Simulation summary

- RuIr$_{3}$O$_{8}$ [C2/m], +3% [001]/[100] shear strain: r²SCAN average distance from each atom to its closest neighbor 1.961 Å, d$_{min}$(Ir–first shell) 1.942 Å, distance from iridium to the furthest atom in its first coordination sphere 2.018 Å
- breithauptite (NiSb) [P63/mmc], +2% biaxial strain in the (0001) plane, other dimensions held: PBEsol average distance from each atom to its closest neighbor 2.585 Å, d$_{min}$(Ni–first shell) 2.539 Å, distance from nickel to the furthest atom in its first coordination sphere 2.631 Å
- BaPbTiSnO$_{6}$ [F$\bar{4}$3m], +2.4% axial strain along [001] at fixed cross-section: PBE average distance from each atom to its closest neighbor 2.185 Å, d$_{min}$(O–first shell) 1.983 Å, distance from oxygen to the furthest atom in its first coordination sphere 2.133 Å
- potassium nonachlorodimolybdate(III) [P6$_{3}$/mmc], +3.6% (0001) biaxial strain, out-of-plane dimension fixed: PBE average distance from each atom to its closest neighbor 2.642 Å, d$_{min}$(K–first shell) 3.306 Å, distance from potassium to the furthest atom in its first coordination sphere 4.078 Å
- GeSiO$_{4}$ [Cmmm], +4.5% [010]/[100] shear strain: PBE average distance from each atom to its closest neighbor 1.824 Å, d$_{min}$(Si–first shell) 1.809 Å, distance from silicon to the furthest atom in its first coordination sphere 1.823 Å
- HfZrNb$_{2}$O$_{8}$ [Pmm2], +1% (001) biaxial strain, out-of-plane dimension fixed: PBEsol average distance from each atom to its closest neighbor 2.055 Å, d$_{min}$(Nb–first shell) 2.027 Å, distance from niobium to the furthest atom in its first coordination sphere 2.386 Å
- W3MoSi8 [P2/m], +3% biaxial strain in the (010) plane, other dimensions held: r²SCAN average distance from each atom to its closest neighbor 2.625 Å, d$_{min}$(Mo–first shell) 2.624 Å, distance from molybdenum to the furthest atom in its first coordination sphere 2.706 Å
- CoPdGeSi [Pmm2], on the lattice of CoNiGeSi: PBE average distance from each atom to its closest neighbor 2.307 Å, mean Pd-site bond distance (CN = 10) 2.565 Å
- KScHf$_{2}$O$_{6}$ [I$\bar{4}$2m], at the lattice parameters of KScTi$_{2}$O$_{6}$: PBEsol average distance from each atom to its closest neighbor 2.041 Å, mean Hf-site bond distance (CN = 6) 1.982 Å
- titanium trichloride, atomically thin sheet: PBE average distance from each atom to its closest neighbor 2.427 Å, out-of-plane distance between the outermost atoms 2.819 Å, mean Ti-site bond distance (CN = 6) 2.427 Å
- CaPbTi$_{2}$O$_{6}$ [Pmm2], at the lattice parameters of CaPbZr$_{2}$O$_{6}$: PBEsol average distance from each atom to its closest neighbor 2.005 Å, mean Ti-site bond distance (CN = 6) 2.096 Å
- La$_{3}$Pt$_{2}$ [R$\bar{3}$], at the lattice parameters of La$_{3}$Rh$_{2}$: r²SCAN average distance from each atom to its closest neighbor 2.964 Å, mean Pt-site bond distance (CN = 9) 3.095 Å
- TiIrNi$_{2}$Si$_{4}$ [Pm], at the lattice parameters of TiIrPd$_{2}$Si$_{4}$: PBEsol average distance from each atom to its closest neighbor 2.427 Å, average first-shell bond length around the Ni site 2.544 Å
- NaLiSe [F$\bar{4}$3m], -2.25% (001) biaxial strain, out-of-plane dimension fixed: PBE average distance from each atom to its closest neighbor 2.769 Å, d$_{min}$(Na–first shell) 2.769 Å, distance from sodium to the furthest atom in its first coordination sphere 2.769 Å
- BiSb$_{2}$Se$_{3}$ [P3m1], at the lattice parameters of BiSb$_{2}$Te$_{3}$: PBE+D3(BJ) average distance from each atom to its closest neighbor 2.930 Å, average first-shell bond length around the Se site 3.074 Å
- Mg$_{3}$Cd [Pm$\bar{3}$m], at the lattice parameters of Mg$_{3}$Tm: PBEsol average distance from each atom to its closest neighbor 3.298 Å, mean Cd-site bond distance (CN = 12) 3.298 Å